Simulation summary

compound; symmetry; method; r2SCAN gap without SOC [eV]
PaTl5S5; C2/m; r2SCAN; 1.47
C26H38Ge2N4; P-1; r2SCAN; 2.47
SnYTlBr6; P-31c; r2SCAN; 3.40
AgYSrCl6; P-31c; r2SCAN; 4.30
Y3O4Cl; Cmcm; r2SCAN; 4.85
ordered K0.25Li0.75PaO3; Im-3; r2SCAN; 3.54
C8H16Cl5NbO2; P-1; r2SCAN; 2.71
Ba2PtF6; Cmce; r2SCAN; 3.03
PaRbOBr4; C2/m; r2SCAN; 2.48
C7H10N2O; Pca21; r2SCAN; 3.14
MgCaGe; P4/nmm; r2SCAN; 0.36
AgRhK2H6; P-3m1; r2SCAN; 2.45
Ga2(HPO3)3·4H2O; P21; r2SCAN; 6.25
C7H5AgN4; P2_1/c; r2SCAN; 3.37
Sr3WO6 (tristrontium tungstate); R-3; r2SCAN; 3.69
YBO2Te; Cmc2_1; r2SCAN; 1.66